wurtzite beryllium monoxide, palladium dopant on a beryllium site
functional: DD-RSH-CAM
remark: this charge state isn't settled
r$_{min}$(Pd–O), charge state q = 0: 2.01 Å
off-centre displacement of the Pd atom at charge 0: 0.16 Å
r$_{min}$(Pd–O), charge state q = -1: 2.04 Å
off-centre displacement of the Pd atom at charge -1: 0.04 Å
r$_{min}$(Pd–O), charge state q = -2: 2.08 Å
off-centre displacement of the Pd atom at charge -2: 0.16 Å

tetragonal perovskite barium titanium oxide, palladium dopant on a barium site
functional: DFT (r2SCAN)
remark: the perfect host is probably unstable at 0 K
r$_{min}$(Pd–O), charge state q = +2: 1.90 Å
off-centre displacement of the Pd atom at charge +2: 1.00 Å
r$_{min}$(Pd–O), charge state q = +1: 1.94 Å
off-centre displacement of the Pd atom at charge +1: 1.28 Å
r$_{min}$(Pd–O), charge state q = 0: 2.03 Å
off-centre displacement of the Pd atom at charge 0: 1.48 Å

hafnium zirconate (No. 2), palladium dopant on a zirconium site, atomically ordered alloy
functional: hybrid DFT (HSE06)
r$_{min}$(Pd–O), charge state q = 0: 1.93 Å
off-centre displacement of the Pd atom at charge 0: 0.29 Å
r$_{min}$(Pd–O), charge state q = -1: 1.96 Å
off-centre displacement of the Pd atom at charge -1: 0.30 Å
r$_{min}$(Pd–O), charge state q = -2: 1.96 Å
off-centre displacement of the Pd atom at charge -2: 0.79 Å

alpha-TeO2 (P41212), Pd on Te's site
functional: DFT (r2SCAN)
remark: this charge state isn't settled
r$_{min}$(Pd–O), charge state q = +4: 1.90 Å
off-centre displacement of the Pd atom at charge +4: 1.14 Å
r$_{min}$(Pd–O), charge state q = +3: 1.93 Å
off-centre displacement of the Pd atom at charge +3: 1.04 Å
r$_{min}$(Pd–O), charge state q = +1: 1.92 Å
off-centre displacement of the Pd atom at charge +1: 0.47 Å